Calculated properties

Crystal & Symmetry & System & Functional & Density of states N(E) averaged over approximately E_F ± 0.2 eV [states/eV per atom] \\
\hline
Cr5MnTa6(001) surface & Immm & thickness t = 19.4 Å & rMS-RPBEl & 0.968 \\
LaAuZn2Si & Imm2 & (100) surface, 12.7 Å film & r2SCAN+SOC & 0.446 \\